Calculated properties

| Compound | Space group | System | Functional | Computed minimum vertical band gap [eV] |
|---|---|---|---|---|
| Cs3KAu2P2 | Pm, No. 6 | - | SOGGA11 | 1.077 |
| Ruddlesden–Popper Sr3Ti2O7 | I4/mmm | +2.25% shear strain between [100] and [001] | GW (G₀W₀@r²SCAN) | 3.965 |